Relaxed structures from a DFT study of these cases:
- an Al vacancy with added H near the interface of amorphous Al2O3 on amorphous InGaZnO4
- an Al vacancy near the interface of amorphous Al2O3 on amorphous InGaZnO4

They can include metastable forms and reference structures, such as a clean host or a free molecule. Learned potentials proposed many of the starting structures, and made any amorphous part.

A periodic cell (Al51Ga20HIn20O158Zn20, charge -2), relaxed in r2SCAN:
270
Lattice="11 0 0 0 11 0 0 0 25.6374" pbc="T T T"
O 7.565 9.494 0.231
O 0.26 9.912 0.232
Ga 8.255 3.756 0.297
In 2.543 3.942 0.492
Zn 6.838 0.252 0.579
Zn 3.595 0.518 0.676
O 5.69 7.194 0.653
Ga 5.669 5.303 1.087
O 8.932 5.337 1.064
In 10.92 6.13 1.144
In 3.549 7.513 1.091
O 1.356 7.705 1.109
In 9.396 9.085 1.098
O 5.858 3.228 1.171
O 3.811 5.392 1.295
O 3.336 9.743 1.533
O 3.054 2.199 1.601
O 9.024 2.658 1.58
Zn 10.932 2.864 1.649
O 0.382 0.949 1.724
Zn 1.469 9.632 1.836
O 5.574 0.322 2.096
O 0.877 4.451 2.176
O 9.693 7.498 2.534
Ga 5.795 2.07 2.555
O 8.857 10.47 2.637
O 6.377 5.554 2.868
Zn 8.434 5.783 2.941
Ga 10.434 0.266 3.138
O 4.331 7.709 3.105
Ga 2.866 1.986 3.401
In 4.383 9.893 3.391
Zn 8.795 2.808 3.499
O 0.486 9.698 3.537
O 1.157 6.701 3.705
O 7.13 1.903 3.825
O 4.606 2.642 3.878
O 2.932 0.288 4.038
Zn 5.009 4.666 4.031
Ga 1.332 4.834 3.965
Ga 10.812 7.932 3.96
O 9.253 4.508 4.218
O 1.651 2.945 4.338
In 6.09 7.354 4.286
O 6.189 9.437 4.312
O 10.04 1.49 4.41
Zn 2.958 7.105 4.374
In 7.649 10.909 4.464
O 3.204 5.147 4.561
O 7.965 6.91 5.016
Zn 1.714 10.159 5.078
O 3.114 8.839 5.205
Ga 5.71 2.319 5.52
O 6.197 4.123 5.511
Zn 0.055 2.69 5.631
O 10.7 8.017 5.749
O 0.765 4.779 5.836
O 8.963 10.128 5.871
In 8.245 4.976 5.951
O 6.593 0.829 6.102
O 5.128 6.792 6.105
In 2.719 3.899 6.296
O 4.112 2.228 6.554
Zn 0.289 6.418 6.699
In 8.75 8.184 6.694
O 1.027 10.598 6.841
In 4.071 8.329 6.992
O 1.417 2.402 7.115
O 9.692 2.41 7.144
In 9.96 0.278 7.288
Zn 2.772 0.838 7.301
Zn 5.636 5.366 7.421
O 9.412 6.213 7.38
O 1.851 7.481 7.578
O 6.96 8.73 7.746
O 4.119 10.359 7.664
O 7.426 4.383 7.776
O 3.931 4.515 7.881
Ga 0.997 9.09 7.946
In 6.299 10.794 7.899
Ga 4.389 2.793 8.481
O 10.237 8.919 8.499
O 8.317 0.285 8.62
In 8.025 2.506 8.571
O 6.005 1.88 8.653
In 0.213 3.014 8.759
Zn 8.492 5.496 9.059
O 4.274 8.058 9.07
O 3.146 1.554 9.198
O 10.835 0.941 9.327
O 6.023 5.938 9.357
Zn 2.351 7.134 9.436
O 1.996 9.659 9.446
O 9.428 3.801 9.633
In 6.453 7.999 9.648
Ga 3.89 9.788 9.697
Zn 1.601 0.456 9.944
O 1.6 3.981 9.92
O 5.678 10.336 9.965
Ga 10.049 7.943 10.126
O 8.414 7.081 10.185
O 4.598 3.413 10.346
O 0.547 6.927 10.382
In 9.292 0.213 10.626
Zn 5.895 1.452 10.588
Ga 4.853 5.215 10.563
O 7.876 1.775 10.747
Ga 2.838 2.917 10.917
O 3.287 6.311 10.852
O 9.705 9.311 11.404
O 1.938 1.426 11.514
In 1.278 5.343 11.632
In 9.064 3.175 11.722
O 3.63 9.354 11.698
O 6.121 8.221 11.753
Ga 4.377 7.437 12.054
O 5.1 1.062 12.217
O 10.824 3.928 12.308
O 5.362 5.806 12.266
Zn 7.389 6.587 12.312
Zn 5.544 10.106 12.346
O 2.782 4.032 12.398
O 7.829 4.668 12.369
O 10.056 1.08 12.516
Ga 0.871 1.317 12.945
Ga 9.869 8.761 13.199
Ga 2.44 9.213 13.219
O 0.694 8.342 13.414
Zn 4.201 4.61 13.492
O 8.792 7.273 13.537
O 3.295 7.508 13.503
Ga 5.96 1.651 13.72
O 7.853 2.262 13.818
O 0.889 5.664 13.767
O 1.59 10.832 13.77
O 5.68 3.499 13.948
Al 7.399 4.029 13.953
O 6.45 10.666 14.002
Al 0.07 4.141 14.078
O 0.829 2.539 14.271
O 9.573 9.908 14.626
In 9.227 0.981 14.738
Al 0.789 7.118 14.694
O 9.407 4.299 14.792
O 7.17 5.468 14.989
O 3.157 9.356 15.089
O 4.012 5.664 15.237
H 7.891 8.682 15.216
Ga 8.896 6.184 15.257
Al 3.708 7.607 15.323
O 5.551 7.586 15.434
O 5.299 1.442 15.535
Al 1.938 10.53 15.508
O 10.33 7.341 15.704
Al 6.21 10.948 15.713
O 2.993 3.411 15.8
Al 5.664 5.82 15.887
O 2.038 6.912 15.867
Al 1.315 2.564 16.029
Al 2.427 5.102 16.045
O 0.64 4.315 16.072
O 8.059 8.48 16.156
Al 9.886 9.022 16.235
O 7.857 0.335 16.282
O 2.148 1.042 16.29
O 10.396 1.99 16.317
O 0.547 9.747 16.322
Al 4.564 2.824 16.379
Al 9.713 3.672 16.635
O 5.623 4.199 16.799
O 5.514 9.796 16.814
Al 6.417 8.194 16.901
O 8.892 5.251 17.119
O 7.985 2.938 17.178
O 6.575 6.408 17.444
O 3.909 7.748 17.379
Al 7.225 4.525 17.526
Al 7.852 1.291 17.752
O 2.487 5.245 17.837
O 2.75 10.297 17.791
O 4.216 2.058 17.944
Al 4.175 9.386 17.852
O 1.448 2.607 18.046
Al 1.042 9.686 18.019
Al 2.616 1.151 18.115
Al 2.644 6.936 18.288
O 10.059 9.163 18.314
O 10.263 3.573 18.465
O 1.298 8.048 18.546
O 6.444 0.639 18.623
Al 1.102 4.361 18.585
Al 10.835 1.872 18.706
O 6.755 8.569 18.672
O 0.753 0.233 18.837
O 9.267 0.936 18.757
O 0.084 5.813 18.839
Al 9.4 5.126 19.141
Al 7.18 6.853 19.126
Al 10.646 7.499 19.204
O 7.457 4.809 19.301
O 8.917 6.92 19.348
Al 5.08 1.612 19.446
O 4.549 9.416 19.637
Al 9.462 10.368 19.556
Al 6.367 10.045 19.729
O 3.27 0.988 19.901
O 3.38 6.809 19.922
O 1.821 4.282 20.312
O 5.914 6.454 20.337
O 5.971 2.877 20.431
O 7.982 10.225 20.45
O 0.401 1.95 20.469
Al 0.952 0.223 20.698
Al 6.153 4.69 20.742
Al 4.803 7.821 20.716
O 5.538 0.432 20.848
O 2.065 9.795 20.828
O 9.748 4.765 20.885
O 0.088 7.543 20.939
Al 3.736 10.56 20.902
Al 2.904 5.518 21.012
O 10.422 10.363 21.017
O 6.173 8.835 21.447
Al 1.268 3.05 21.465
O 4.33 4.623 21.602
Al 0.005 5.85 21.746
Al 1.651 8.201 21.736
Al 6.574 1.728 21.786
O 3.583 8.235 22.011
O 1.767 6.3 22.123
Al 7.579 9.661 22.077
O 8.256 2.378 22.217
O 7.181 4.899 22.271
Al 8.875 4.237 22.35
O 0.976 0.473 22.513
O 2.651 2.499 22.503
O 0.358 3.984 22.619
O 3.835 10.96 22.715
Al 10.58 10.25 22.83
Al 4.11 3.429 22.894
O 6.966 0.138 22.96
O 9.752 5.991 23.041
O 9.03 9.104 22.952
O 5.597 2.486 23.084
Al 2.442 0.878 23.296
O 0.736 8.867 23.251
O 5.008 6.442 23.611
Al 4.121 7.906 23.634
Al 6.566 5.772 23.695
Al 9.249 7.497 23.747
Al 5.325 10.827 23.669
Al 8.687 1.748 23.84
O 9.974 0.542 24.152
O 9.28 3.569 24.192
O 7.558 7.184 24.189
O 5.339 9.137 24.241
Al 0.069 3.927 24.321
O 4.032 3.513 24.667
O 2.799 8.037 24.753
O 2.142 0.541 24.959
Al 5.69 2.683 24.983
Al 1.018 8.398 24.997
O 5.153 0.851 25.109
O 7.47 1.96 25.135
O 6.661 4.611 25.074
O 0.969 5.141 25.198
O 10.23 7.682 25.216
Al 6.539 8.237 25.201
O 0.544 2.57 25.336
Al 0.433 0.738 25.496

A periodic cell (Al51Ga20HIn20O158Zn20), relaxed in HSE06:
270
Lattice="11 0 0 0 11 0 0 0 25.6374" pbc="T T T"
O 7.591 9.48 0.239
Ga 8.295 3.767 0.334
O 0.26 9.941 0.274
In 2.584 3.987 0.504
O 5.715 7.2 0.609
Zn 6.894 0.221 0.684
Zn 3.525 0.564 0.69
In 3.603 7.55 1.044
Ga 5.701 5.331 1.085
O 9.009 5.34 1.061
In 10.976 6.159 1.112
O 1.415 7.735 1.099
In 9.421 9.096 1.068
O 5.879 3.241 1.193
O 3.85 5.43 1.293
O 3.079 2.238 1.63
O 9.079 2.696 1.627
Zn 10.984 2.93 1.609
O 3.363 9.816 1.578
O 0.393 1.008 1.742
Zn 1.491 9.649 1.834
O 0.943 4.504 2.156
O 5.807 0.302 2.329
O 9.704 7.537 2.502
O 8.838 10.567 2.533
Ga 5.844 2.112 2.58
O 6.425 5.591 2.85
Zn 8.483 5.814 2.92
O 4.376 7.732 3.046
Ga 10.409 0.309 3.114
Ga 2.89 2.037 3.429
Zn 8.886 2.846 3.544
O 0.447 9.737 3.484
In 4.329 9.904 3.454
O 1.143 6.736 3.673
O 7.187 2.049 3.84
O 4.641 2.687 3.882
Ga 1.395 4.894 3.942
Ga 10.806 7.97 3.927
Zn 5.05 4.7 3.976
O 2.944 0.363 4.117
O 9.347 4.556 4.232
Zn 2.966 7.127 4.239
In 7.471 10.925 4.221
O 1.672 3.027 4.323
In 6.09 7.373 4.285
O 6.085 9.431 4.422
O 10.141 1.461 4.517
O 3.259 5.189 4.54
O 7.97 6.95 4.99
Zn 1.657 10.164 5.018
O 3.045 8.847 5.087
Ga 5.77 2.42 5.501
O 6.216 4.231 5.519
Zn 0.165 2.951 5.628
O 8.837 10.114 5.595
O 10.715 8.123 5.71
O 0.901 4.92 5.856
In 8.303 5.052 5.919
O 6.678 0.93 6.005
O 5.093 6.839 6.08
In 2.838 4.054 6.337
In 9.879 0.529 6.638
O 4.19 2.344 6.553
In 8.783 8.259 6.625
Zn 0.367 6.563 6.702
O 0.924 10.733 6.726
In 3.941 8.324 6.9
O 9.8 2.611 7.048
Zn 2.798 0.929 7.063
O 1.557 2.555 7.133
Zn 5.672 5.38 7.329
O 9.469 6.293 7.309
O 4.215 10.41 7.279
O 1.833 7.704 7.568
O 7.504 4.438 7.742
In 6.455 10.841 7.714
O 7.096 8.818 7.758
Ga 0.886 9.293 7.918
O 4.01 4.503 8.006
O 8.511 0.427 8.286
In 8.134 2.571 8.466
Ga 4.439 2.714 8.517
O 10.191 8.932 8.528
O 6.126 1.953 8.643
In 0.317 3.041 8.741
Zn 8.601 5.56 8.937
O 4.255 8.335 8.988
O 3.361 1.192 9.056
O 5.958 6.079 9.207
Ga 3.941 10.23 9.178
O 0.047 1.07 9.327
O 2.031 9.771 9.363
Zn 2.331 7.618 9.544
O 9.534 3.873 9.58
In 6.369 8.117 9.562
O 5.727 10.474 9.76
Zn 1.716 0.565 10.074
O 1.67 3.898 10.059
Ga 10.03 7.901 10.132
In 9.475 0.09 10.222
O 8.391 7.004 10.204
Ga 4.725 5.28 10.274
O 0.547 6.903 10.291
O 4.548 3.422 10.364
Zn 6.139 1.329 10.545
O 8.104 1.683 10.606
O 3.258 6.417 10.751
Ga 2.927 3.044 11.191
O 9.76 9.318 11.276
In 1.329 5.403 11.535
In 9.165 3.152 11.553
O 6.061 8.358 11.631
O 2.32 1.406 11.68
O 3.589 9.354 11.831
Zn 7.403 6.34 11.916
Ga 4.397 7.508 11.917
O 5.441 5.824 11.975
O 10.428 0.572 12.208
O 5.328 1.093 12.25
O 0.013 3.258 12.32
Zn 5.363 10.15 12.289
O 8.133 4.61 12.516
O 2.819 4.23 12.583
Ga 0.931 1.428 12.851
Ga 10.63 9.82 12.919
O 0.801 8.304 13.132
Ga 2.513 9.107 13.291
O 0.374 5.534 13.399
O 8.106 7.452 13.384
Zn 4.375 4.936 13.455
O 3.524 7.36 13.512
Ga 5.871 1.957 13.724
O 7.741 2.047 13.746
O 1.383 10.685 13.794
O 5.875 3.785 14.029
Al 0.048 3.898 14.047
H 8.877 7.204 13.972
Al 7.728 3.891 14.074
O 6.223 10.048 14.165
Al 0.545 6.989 14.346
O 0.789 2.284 14.42
Ga 7.032 8.437 14.432
O 9.56 10.151 14.414
O 9.407 3.531 14.766
In 9.197 1.145 14.963
O 10.075 7.412 15.088
O 3.005 9.208 15.138
Al 3.56 7.442 15.336
O 5.218 1.398 15.413
O 4.051 5.622 15.428
O 5.749 7.442 15.419
O 7.5 5.109 15.491
O 1.858 6.681 15.47
Al 1.755 10.387 15.584
Al 9.734 8.953 15.745
Al 6.094 10.87 15.744
O 2.95 3.345 15.878
O 0.561 4.239 15.888
Al 2.31 5.022 16.038
Al 1.319 2.465 16.125
Al 5.701 5.676 16.074
O 7.989 8.667 16.095
O 7.707 0.381 16.271
O 2.104 0.9 16.349
O 0.301 9.638 16.388
Al 4.462 2.683 16.487
O 10.447 1.901 16.616
Al 9.725 3.618 16.575
O 8.468 5.118 16.591
O 5.467 9.661 16.871
O 5.555 4.035 16.96
Al 6.577 8.17 17.04
O 8.013 2.798 17.294
O 3.749 7.612 17.273
O 6.483 6.364 17.558
Al 7.156 4.266 17.664
Al 7.79 1.156 17.847
O 2.228 5.247 17.814
Al 4.077 9.241 17.842
O 2.598 10.071 17.803
O 4.146 1.817 17.984
O 1.434 2.594 18.062
Al 0.825 9.529 18.113
Al 2.495 0.944 18.19
O 10.236 3.772 18.359
Al 2.621 6.841 18.391
Al 10.783 1.819 18.572
O 1.195 7.831 18.557
O 6.384 0.519 18.69
O 0.76 0.22 18.81
O 9.231 0.875 18.813
Al 1.153 4.253 18.838
O 6.88 8.484 18.784
O 10.14 9.1 18.791
Al 7.221 6.724 19.173
O 8.996 6.664 19.199
O 7.499 4.681 19.348
Al 10.628 7.439 19.438
Al 4.987 1.448 19.54
Al 9.415 4.938 19.485
O 4.541 9.271 19.61
O 0.215 5.625 19.66
Al 9.422 10.379 19.741
Al 6.343 9.944 19.826
O 3.487 6.674 19.922
O 3.185 0.795 19.977
O 0.399 2.015 20.38
O 2.12 4.067 20.362
O 5.985 6.348 20.398
O 5.909 2.768 20.485
O 7.926 10.27 20.574
Al 0.953 0.261 20.686
Al 4.861 7.726 20.739
O 1.932 9.711 20.835
O 5.47 0.305 20.918
Al 6.102 4.587 20.859
Al 3.662 10.319 21.008
O 9.603 4.508 21.117
Al 2.959 5.451 21.083
O 10.384 10.535 21.147
O 10.9 7.594 21.174
O 6.213 8.751 21.448
Al 1.357 2.927 21.511
O 4.393 4.599 21.72
Al 0.013 5.735 21.715
Al 6.544 1.606 21.842
Al 1.526 8.198 21.802
O 1.787 6.348 22.042
O 3.625 8.344 21.951
Al 7.565 9.618 22.171
O 8.179 2.306 22.316
O 7.102 4.828 22.378
O 1.005 0.595 22.488
Al 8.732 4.123 22.536
O 2.739 2.446 22.564
O 0.553 4.022 22.601
O 3.813 10.88 22.803
Al 10.588 10.313 22.89
O 6.947 0.091 23.033
Al 4.158 3.371 22.969
O 9.049 9.104 23.004
O 9.807 5.914 23.108
O 5.578 2.344 23.165
Al 2.462 0.857 23.331
O 0.77 8.97 23.31
O 5.01 6.524 23.562
Al 4.141 7.997 23.6
Al 6.536 5.806 23.745
Al 9.307 7.465 23.733
Al 5.312 10.866 23.754
Al 8.673 1.696 23.908
O 9.996 0.545 24.203
O 9.318 3.518 24.212
O 7.59 7.19 24.164
Al 0.118 3.971 24.279
O 5.374 9.161 24.253
O 4.094 3.519 24.723
O 2.829 8.097 24.736
O 2.116 0.533 24.98
Al 1.046 8.451 25.022
Al 5.71 2.641 25.06
O 6.701 4.648 25.121
O 7.49 1.955 25.21
O 1.026 5.154 25.193
O 10.284 7.694 25.209
Al 6.577 8.245 25.179
O 5.173 0.823 25.251
O 0.568 2.603 25.316
Al 0.428 0.778 25.528

A periodic cell (Al51Ga20HIn20O158Zn20), relaxed in HSE06:
270
Lattice="11 0 0 0 11 0 0 0 25.6374" pbc="T T T"
O 7.584 9.485 0.244
O 0.259 9.919 0.236
Ga 8.275 3.751 0.301
In 2.584 3.959 0.509
Zn 6.839 0.229 0.612
O 5.685 7.189 0.584
Zn 3.59 0.539 0.682
O 8.986 5.332 1.017
Ga 5.685 5.318 1.076
In 10.965 6.137 1.141
In 3.582 7.544 1.057
O 1.398 7.714 1.092
In 9.412 9.094 1.099
O 5.886 3.244 1.171
O 3.834 5.419 1.291
O 3.348 9.768 1.549
O 3.069 2.219 1.618
O 9.047 2.681 1.595
Zn 10.958 2.874 1.632
O 0.396 0.954 1.721
Zn 1.48 9.649 1.815
O 5.598 0.34 2.131
O 0.902 4.456 2.185
O 9.702 7.505 2.508
Ga 5.813 2.091 2.554
O 8.856 10.492 2.634
O 6.399 5.602 2.847
Zn 8.446 5.784 2.866
Ga 10.427 0.296 3.124
O 4.386 7.744 3.066
Ga 2.898 2.009 3.418
In 4.381 9.921 3.4
Zn 8.823 2.828 3.515
O 0.465 9.71 3.491
O 1.148 6.701 3.673
O 7.144 1.94 3.822
O 4.636 2.677 3.875
Ga 10.818 7.941 3.927
Zn 5.031 4.703 3.999
Ga 1.362 4.847 3.962
O 2.961 0.324 4.087
O 9.236 4.557 4.2
Zn 2.966 7.113 4.258
In 6.104 7.414 4.284
O 6.173 9.493 4.346
O 10.091 1.523 4.412
O 1.7 2.974 4.365
In 7.638 10.945 4.435
O 3.228 5.173 4.558
O 7.962 6.996 5.03
Zn 1.684 10.136 5.006
O 3.072 8.819 5.133
Ga 5.744 2.378 5.508
O 6.196 4.188 5.513
Zn 0.113 2.746 5.632
O 10.729 8.08 5.714
O 0.813 4.821 5.838
In 8.245 5.068 5.903
O 8.943 10.188 5.863
O 6.716 0.961 6.12
O 5.138 6.816 6.082
In 2.769 3.96 6.304
O 4.147 2.272 6.54
Zn 0.338 6.48 6.666
In 8.783 8.242 6.658
O 1.019 10.67 6.77
In 3.991 8.285 6.921
Zn 2.795 0.859 7.071
In 9.968 0.357 7.217
O 1.491 2.477 7.156
O 9.763 2.465 7.151
O 9.448 6.28 7.322
O 4.253 10.367 7.337
Zn 5.624 5.333 7.352
O 1.86 7.559 7.576
O 7.472 4.447 7.734
O 7.062 8.806 7.79
In 6.423 10.84 7.822
Ga 0.97 9.157 7.855
O 3.951 4.455 7.955
O 10.23 8.946 8.433
In 8.05 2.585 8.507
Ga 4.352 2.698 8.523
O 8.384 0.395 8.608
O 6.045 1.961 8.683
In 0.259 3.049 8.755
Zn 8.548 5.583 8.945
O 4.245 8.285 9.014
O 3.298 1.158 9.06
Ga 3.913 10.18 9.228
O 10.903 1.016 9.347
O 5.925 6.009 9.259
O 2.02 9.702 9.352
O 9.478 3.908 9.573
Zn 2.321 7.526 9.559
In 6.336 8.062 9.577
O 5.65 10.482 9.88
Zn 1.635 0.5 9.985
O 1.621 3.936 10.011
Ga 10.011 7.991 10.046
O 8.383 7.086 10.18
O 4.448 3.389 10.393
Ga 4.705 5.244 10.375
O 0.501 6.985 10.39
In 9.352 0.331 10.594
Zn 5.994 1.414 10.597
O 7.951 1.897 10.722
O 3.223 6.377 10.793
Ga 2.781 3.038 11.194
O 9.805 9.416 11.261
O 2.083 1.402 11.597
In 9.108 3.347 11.595
In 1.189 5.387 11.601
O 6.033 8.296 11.66
O 3.541 9.311 11.874
Zn 7.41 6.545 12.016
Ga 4.326 7.482 11.97
O 5.403 5.826 12.055
O 10.963 3.659 12.238
O 5.224 1.097 12.31
Zn 5.331 10.133 12.302
O 10.113 0.964 12.56
O 2.755 4.225 12.585
O 8.064 4.783 12.595
Ga 0.924 1.181 12.975
Ga 9.915 8.966 13.049
O 8.431 7.807 13.255
Ga 2.415 9.103 13.325
O 0.625 8.285 13.425
Zn 4.317 4.897 13.463
O 3.365 7.331 13.53
O 0.424 5.629 13.611
Ga 5.837 2.002 13.73
O 7.685 2.122 13.717
O 1.588 10.722 13.878
Al 0.077 3.948 14.034
O 5.851 3.829 14.112
Al 7.723 3.921 14.093
O 6.333 10.048 14.13
O 0.898 2.389 14.311
Ga 7.23 8.474 14.436
O 9.562 10.009 14.525
Al 0.624 6.982 14.621
In 9.265 1.114 14.675
O 9.441 3.531 14.731
O 3.094 9.194 15.155
O 5.886 7.424 15.332
Al 3.611 7.461 15.345
O 5.263 1.393 15.418
O 4.102 5.66 15.405
O 7.58 5.134 15.499
Al 1.918 10.423 15.638
O 1.944 6.721 15.691
O 10.255 7.371 15.708
Al 6.177 10.882 15.695
O 3.014 3.359 15.826
H 9.602 6.692 15.943
O 0.614 4.242 15.955
Al 5.76 5.664 16.015
Al 1.347 2.483 16.062
Al 2.416 5.014 16.07
Al 9.779 9.091 16.061
O 7.812 0.384 16.171
O 8.055 8.614 16.18
O 2.196 0.973 16.337
O 0.433 9.707 16.391
O 10.508 1.849 16.509
Al 4.52 2.705 16.453
Al 9.729 3.507 16.559
O 8.59 5.161 16.559
O 5.531 9.676 16.813
O 5.602 4.056 16.93
Al 6.566 8.144 17.011
O 8.019 2.825 17.209
O 3.901 7.634 17.285
O 6.542 6.337 17.527
Al 7.196 4.31 17.638
Al 7.855 1.164 17.747
O 2.696 10.139 17.736
O 2.458 5.208 17.837
Al 4.16 9.283 17.823
O 4.206 1.885 17.965
O 1.466 2.61 18.05
Al 0.954 9.577 18.1
Al 2.563 1.021 18.172
Al 2.706 6.859 18.349
O 10.179 3.608 18.376
O 1.328 7.915 18.547
O 6.446 0.534 18.618
Al 10.816 1.82 18.561
O 10.162 9.095 18.591
O 9.274 0.837 18.739
Al 1.167 4.299 18.685
O 0.823 0.232 18.807
O 6.824 8.479 18.756
O 0.123 5.7 19.009
Al 7.221 6.743 19.175
O 7.559 4.699 19.323
O 8.966 6.75 19.274
Al 10.682 7.42 19.289
Al 9.468 4.992 19.39
Al 5.067 1.484 19.484
O 4.558 9.316 19.604
Al 9.459 10.335 19.655
Al 6.37 9.964 19.784
O 3.262 0.848 19.928
O 3.476 6.718 19.939
O 0.405 1.977 20.401
O 5.967 2.799 20.432
O 1.917 4.222 20.357
O 5.972 6.351 20.373
O 7.973 10.216 20.507
Al 0.959 0.246 20.686
Al 4.866 7.747 20.738
Al 6.119 4.599 20.833
O 1.99 9.738 20.803
O 5.544 0.344 20.864
Al 3.699 10.392 20.946
O 0.06 7.468 21.027
O 9.791 4.643 21.052
Al 2.954 5.477 21.072
O 10.421 10.429 21.078
O 6.213 8.774 21.436
Al 1.299 2.988 21.486
O 4.371 4.568 21.647
Al 6.585 1.654 21.802
Al 1.618 8.193 21.764
Al 0.071 5.78 21.878
O 3.617 8.322 21.959
O 1.838 6.325 22.141
Al 7.587 9.626 22.123
O 8.24 2.343 22.248
O 7.173 4.859 22.316
O 0.999 0.516 22.493
O 2.699 2.45 22.501
Al 8.828 4.176 22.456
O 0.529 4.019 22.666
O 3.836 10.916 22.731
Al 4.132 3.366 22.925
Al 10.599 10.273 22.856
O 6.975 0.111 22.98
O 9.053 9.09 22.971
O 5.604 2.413 23.098
O 9.787 5.954 23.124
Al 2.463 0.853 23.302
O 0.755 8.894 23.264
O 5.023 6.495 23.498
Al 4.14 7.96 23.6
Al 6.555 5.795 23.706
Al 5.33 10.851 23.685
Al 9.277 7.487 23.771
Al 8.694 1.715 23.86
O 9.995 0.535 24.158
O 9.322 3.531 24.18
O 7.571 7.192 24.172
O 5.371 9.155 24.226
Al 0.111 3.925 24.338
O 4.066 3.505 24.682
O 2.825 8.067 24.729
O 2.147 0.528 24.959
Al 5.715 2.67 25.003
Al 1.038 8.417 25.004
O 5.17 0.847 25.139
O 6.675 4.629 25.075
O 7.49 1.964 25.15
O 1.011 5.126 25.226
O 10.261 7.692 25.228
Al 6.563 8.251 25.183
O 0.561 2.561 25.337
Al 0.448 0.742 25.504
